First-principles data

compound & symmetry & method & total magnetic moment per atom [Bohr magnetons per atom] \\
\hline
Ba3PuO6 & P21/c & r2SCAN+U & 0.00 \\
PuMnSrO₆ & P3̄1c & DFT-r2SCAN & 0.56 \\
CoMgAs₂O₇ & P2₁/c & r2SCAN+U & 0.00 \\
TiScSr₂O₆ & C2/m & DFT-r2SCAN & 0.10 \\